A-lanthanum oxide, substitutional Ni on the La site (Ni_La), charge +1, spin 2, about Cs symmetry, nucleus: O with 1 Ni at 1.86 Å and 3 La at 2.52 to 2.67 Å, 1.86 Å from the atom with the most spin, mean of 2 alike by r2SCAN on HSE06 geometries (remark: a lower, rearranged state exists; in a test radical the isotropic part was over 25% off the all-electron value) -> isotropic ¹⁷O hyperfine coupling a -17.0 MHz, axial ¹⁷O hyperfine coupling b (A∥ = a + 2b) 4.12 MHz